Calculated properties

Calculations on TiVCN in P3m1, No. 156 (keeping the TiNbCN lattice) with TPSS yield a calculated bandgap of 0.00 eV.
Calculations on ordered AlAs0.5P0.5 in P-4m2, No. 115 (uniaxial [110] strain of -1.5%, laterally clamped) with DFT (PBE) yield an average nearest-neighbor distance ⟨d_NN⟩ of 2.406 Å, a shortest Al–neighbor distance in the first coordination shell of 2.391 Å and a longest Al–X distance (X = first-shell neighbor) of 2.450 Å.